| Formula | Space group | Case | Method | Remark | Calculated electronic band gap [eV] | experimental value |
|---|---|---|---|---|---|---|
| orthorhombic ordered Hg0.25Cd0.75S0.25Te0.75 | #38 | - | DFT-HSE06 | - | 0.5 | - |
| orthorhombic Al2Cu2MgNiZr3 | #38 | - | DFT-HSE06 | - | 0.0 | - |
| In2BaCl2Br2 | C2/m | on the lattice of In2PbCl2Br2 | DFT-HSE06 | - | 3.1 | - |
| monoclinic Cu2SSe3SiZn | #8 | - | DFT-HSE06 | - | 1.8 | - |
| BaPb2S3 | Immm | - | DFT (LDA) | - | 1.5 | - |
| ScPtGa | P-6m2 | - | HSEsol+SOC | - | 0.0 | - |
| cubic CoSn2 | #225 | -1% biaxial strain in the (001) plane | DFT-HSE06 | - | 0.0 | - |
| tetragonal ordered LiBeP0.5Sb0.5 | #99 | - | WC | - | 0.6 | - |
| rhombohedral K2O8PbSe2 | #166 | - | DSH | - | 7.2 | - |
| monoclinic S3Zr | #11 | +1% uniaxial strain along [100] | HSE06+D3 | - | 2.0 | unstrained S3Zr (ZrSe3 type, P21/m): optical gap 2.2 eV (optical absorption) |
| hexagonal MoN2Zn | #186 | +1% biaxial strain in the (10-10) plane | DFT-HSE06 | doubtful | 0.5 | - |
| hexagonal AgAuSr | #187 | - | DFT-HSE06 | - | 0.0 | - |